orthorhombic potassium niobate, at 7.5 GPa
functional: r2SCAN
theoretical band-gap energy: 2.26 eV

HfTaMo2Ge2 in P4mm
functional: PBEsol+DMFT
theoretical band-gap energy: 0.00 eV